| Compound | Case | Theory | Remark | Result |
|---|---|---|---|---|
| perovskite YScO3 | stress-free, space group Pnma, pseudocubic axes a ≤ b ≤ c, single domain at 0 K and fixed strain | DFT-PBEsol | not checked against measurements | differential permittivity along c averaged over fields from −1 to +1 MV/cm 34.3; ΔPc at 1 MV/cm 2.95 μC/cm2; energy storage density at 1 MV/cm along c 1.47 J/cm³ |
| perovskite polymorph of LaAlO3 | (001) film at +2% biaxial strain, space group Imma, pseudocubic axes a ≤ b, single domain at 0 K and fixed strain | DFT-PBEsol | not checked against measurements | cross-plane relative permittivity εr from the D–E chord between ±1 MV/cm 24.7; out-of-plane induced polarization at 1 MV/cm 2.10 μC/cm2; dielectric energy storage density under a field of 1 MV/cm perpendicular to the film 1.06 J/cm³ |
| rutile TiO2 with 1 Ga for Ti and 1 Cl for O in 8 formula units | lowest arrangement found, stress-free, space group Cm, the ideal rutile cell's axes a ≤ b, single domain at 0 K and fixed strain | DFT-PBEsol | the same calculation in r2SCAN+rVV10 missed its lab check; the cell is polar, so this may be a frozen ferroelectric's response; undoped rutile TiO2 comes out much too soft | b-axis large-signal dielectric constant κ for a ±1 MV/cm field swing 71.9; induced polarization along b at 1 MV/cm (stiffer sense) 5.99 μC/cm2; energy storage density at 1 MV/cm along b, in the stiffer direction 2.72 J/cm³; induced polarisation along the b axis at 1 MV/cm (softer polarity) 6.56 μC/cm2; energy stored per unit volume in a 1 MV/cm field along the softer of the ±b directions 3.02 J/cm³ |
| perovskite SrTiO3 with 1 La for Sr and 1 Al for Ti in 4 formula units | lowest arrangement found, (110) film clamped to the lattice of SrRuO3, space group P1, pseudocubic axes a ≤ b, single domain at 0 K and fixed strain | r²SCAN+rVV10 with PBEsol's Born charges and ε∞ | this method missed its lab check; functionals disagree on how polar it is; for one orientation of the dopants; the cell is polar, so this may be a frozen ferroelectric's response; its symmetry isn't settled; omits the quantum motion that keeps real SrTiO3 non-polar | cross-plane relative permittivity εr from the D–E chord between ±1 MV/cm 120; out-of-plane ΔP at 1 MV/cm (stiffer polarity) 9.26 μC/cm2; stored energy density at an out-of-plane field of 1 MV/cm in the stiffer direction 3.80 J/cm³ |
| TiO2:Zr (rutile, 1 Zr_Ti in 8 f.u.) | single-domain C2/m phase at 0 K, (001) thin film with -2% in-plane biaxial strain, axes as in undistorted rutile, a ≤ b, strain held fixed | r²SCAN+rVV10 with PBEsol's Born charges and ε∞ | this method missed its lab check; functionals disagree on whether it's polar; undoped rutile TiO2 comes out much too soft | cross-plane relative permittivity εr from the D–E chord between ±1 MV/cm 227; out-of-plane induced polarization at 1 MV/cm 19.97 μC/cm2; dielectric energy storage density under a field of 1 MV/cm perpendicular to the film 8.61 J/cm³ |
| rutile TiO2 with 2 Ti replaced by Al and 1 oxygen vacancy in a supercell of 8 formula units | energetically most favorable arrangement found, (001) epilayer strained to match RuO2, Cm space group, axes of the rutile parent cell with a ≤ b, single-domain fixed-cell response at 0 K | DFT-PBEsol | the same calculation in r2SCAN+rVV10 missed its lab check; undoped rutile TiO2 comes out much too soft | cross-plane relative permittivity εr from the D–E chord between ±1 MV/cm 71.0; out-of-plane ΔP at 1 MV/cm (stiffer polarity) 5.83 μC/cm2; stored energy density at an out-of-plane field of 1 MV/cm in the stiffer direction 2.80 J/cm³ |
| SrTiO3 perovskite (2 Er_Ti + 1 O vacancy per 4 f.u.) | stress-free Pm cell, most stable ordering found, pseudocubic frame with a ≤ b ≤ c, single-domain state at 0 K, strain held fixed | r²SCAN+rVV10 with PBEsol's Born charges and ε∞ | this method missed its lab check; omits the quantum motion that keeps real SrTiO3 non-polar | differential permittivity along a averaged over fields from −1 to +1 MV/cm 25.1; induced polarization P_ind (1 MV/cm, E ∥ a, stiffer sense) 2.13 μC/cm2; energy stored per unit volume at 1 MV/cm along a, in the less easily polarised sense 1.02 J/cm³; change in a-axis polarization from 0 to 1 MV/cm for the field polarity with the larger response 2.13 μC/cm2; energy-storage density W at E = 1 MV/cm (E ∥ a, softer sense) 1.08 J/cm³ |
| Be-doped rock-salt MgO (1 Be replacing Mg in 16 formula units) | (001) film clamped to the lattice of VN, space group Cm, pseudocubic axes a ≤ b, single domain at 0 K and fixed strain | DFT (LDA) | not checked against measurements; r2SCAN+rVV10 misses the rise in permittivity seen in real (Be,Mg)O films | cross-plane relative permittivity εr from the D–E chord between ±1 MV/cm 12.7; out-of-plane ΔP at 1 MV/cm (stiffer polarity) 1.03 μC/cm2; stored energy density at an out-of-plane field of 1 MV/cm in the stiffer direction 0.51 J/cm³ |
| superlattice of alternating (100) layers of anatase TiO2 and GeO2 | 1 and 1 cation planes in turn, stress-free, space group P21/m, the ideal anatase cell's axes, single domain at 0 K and fixed strain | DFT-PBEsol | the same calculation in r2SCAN+rVV10 missed its lab check | relative permittivity perpendicular to the layers, evaluated between ±1 MV/cm 20.7; field-induced out-of-plane polarization at 1 MV/cm 1.74 μC/cm2; capacitive energy density with an electric field of 1 MV/cm across the layers 0.87 J/cm³ |
| rutile TiO2 with 2 Ti replaced by Al and 1 oxygen vacancy in a supercell of 16 formula units | fully strained single-domain (101) epilayer on SnO2, lowest-energy configuration sampled, SG P1, axes as in ideal rutile, at 0 K and constant strain | DFT-PBEsol | the same calculation in r2SCAN+rVV10 missed its lab check; the rutile cell can't hold a distortion that may lower it; for one orientation of the dopants; the cell is polar, so this may be a frozen ferroelectric's response; undoped rutile TiO2 comes out much too soft | cross-plane relative permittivity εr from the D–E chord between ±1 MV/cm 82.5; out-of-plane ΔP at 1 MV/cm (stiffer polarity) 7.05 μC/cm2; stored energy density at an out-of-plane field of 1 MV/cm in the stiffer direction 3.50 J/cm³ |
| rutile TiO2/SiO2 (001) superlattice | 2/2 cation-layer stacking, stress-free P-421m structure, ideal rutile axes, a ≤ b, monodomain, clamped-cell response at 0 K | DFT (LDA) | the same calculation in r2SCAN+rVV10 missed its lab check; functionals disagree on whether it's polar; undoped rutile TiO2 comes out much too soft | relative permittivity perpendicular to the layers, evaluated between ±1 MV/cm 26.2; field-induced out-of-plane polarization at 1 MV/cm 2.23 μC/cm2; capacitive energy density with an electric field of 1 MV/cm across the layers 1.11 J/cm³ |
| rutile TiO2 with 1 Ti replaced by Y and 1 O by Cl in a supercell of 8 formula units | T = 0 K, single domain, strain fixed at the zero-stress geometry, most favorable configuration found, SG Cm, ideal rutile cell axes, a ≤ b | r²SCAN+rVV10 with PBEsol's Born charges and ε∞ | this method missed its lab check; the cell is polar, so this may be a frozen ferroelectric's response; its symmetry isn't settled; undoped rutile TiO2 comes out much too soft | b-axis large-signal dielectric constant κ for a ±1 MV/cm field swing 80.5; induced polarization along b at 1 MV/cm (stiffer sense) 6.96 μC/cm2; energy storage density at 1 MV/cm along b, in the stiffer direction 3.17 J/cm³; induced polarisation along the b axis at 1 MV/cm (softer polarity) 7.12 μC/cm2; energy stored per unit volume in a 1 MV/cm field along the softer of the ±b directions 3.31 J/cm³ |
| rutile-structured TiO2 with Ti-site co-substitution of 1 Al and 1 Ta per 8-f.u. supercell | lowest-energy configuration found, (001) film under 0% biaxial strain, space group Cm, ideal rutile axes with a ≤ b, single domain at 0 K and constant strain | DFT-PBEsol | the same calculation in r2SCAN+rVV10 missed its lab check; the cell is polar, so this may be a frozen ferroelectric's response; undoped rutile TiO2 comes out much too soft | cross-plane relative permittivity εr from the D–E chord between ±1 MV/cm 108; out-of-plane ΔP at 1 MV/cm (stiffer polarity) 9.28 μC/cm2; stored energy density at an out-of-plane field of 1 MV/cm in the stiffer direction 4.61 J/cm³ |
| anatase polymorph of TiO2 with 1 Sr and 2 Ta incorporated substitutionally at Ti sites for every 16 formula units | stress-free C2 cell, most stable atomic arrangement found, axes from the ideal anatase lattice (a ≤ b), evaluated for a single domain at 0 K with strain clamped | DFT-PBEsol | the same calculation in r2SCAN+rVV10 missed its lab check | b-axis large-signal dielectric constant κ for a ±1 MV/cm field swing 52.2; induced polarization along b at 1 MV/cm (stiffer sense) 4.47 μC/cm2; energy storage density at 1 MV/cm along b, in the stiffer direction 2.22 J/cm³; induced polarisation along the b axis at 1 MV/cm (softer polarity) 4.60 μC/cm2; energy stored per unit volume in a 1 MV/cm field along the softer of the ±b directions 2.30 J/cm³ |
| perovskite SrTiO3 with 1 Zr for Ti in 4 formula units | (110) film at 0% biaxial strain, space group P1, pseudocubic axes a ≤ b, single domain at 0 K and fixed strain | DFT-PBEsol | the same calculation in r2SCAN+rVV10 missed its lab check; for one orientation of the dopants; seems to include a switch that may be irreversible; the cell is polar, so this may be a frozen ferroelectric's response; omits the quantum motion that keeps real SrTiO3 non-polar | cross-plane relative permittivity εr from the D–E chord between ±1 MV/cm 249; out-of-plane ΔP at 1 MV/cm (stiffer polarity) 5.70 μC/cm2; stored energy density at an out-of-plane field of 1 MV/cm in the stiffer direction 2.71 J/cm³ |
| rutile TiO2 with 2 Ti replaced by Al and 1 oxygen vacancy in a supercell of 16 formula units | lowest-energy configuration found, (110) film under +2% biaxial strain, space group Cm, ideal rutile axes with a ≤ b, single domain at 0 K and constant strain | DFT (LDA) | the same calculation in r2SCAN+rVV10 missed its lab check; the rutile cell can't hold a distortion that may lower it; for one orientation of the dopants; the cell is polar, so this may be a frozen ferroelectric's response; undoped rutile TiO2 comes out much too soft | cross-plane relative permittivity εr from the D–E chord between ±1 MV/cm 47.9; out-of-plane ΔP at 1 MV/cm (stiffer polarity) 4.13 μC/cm2; stored energy density at an out-of-plane field of 1 MV/cm in the stiffer direction 2.05 J/cm³ |